When Cs$_{2}$CdClF$_{3}$ in Immm is calculated with LDA (remark: doubtful: it includes the strain energy of another functional's geometry), the energy of mixing ΔE$_{mix}$ (reference states: Cs$_{2}$CdCl$_{4}$ and Cs$_{2}$CdF$_{4}$, both in space group I4/mmm) is 87.66 meV atom⁻¹.